Simulation summary

Task: estimate the r2SCAN+rVV10 result for Ce-substituted Hf0.5Zr0.5O2 (monoclinic, P21/c) with a Ce cation fraction of 6.25% (stress-free, Hf15Zr15Ce2O64 SQS supercell, one configuration).
Answer: mean static permittivity (at fixed strain) 19.4, lowest principal static permittivity (at fixed strain) 16.1, middle principal static permittivity (at fixed strain) 20.2 and highest principal static permittivity (at fixed strain) 21.9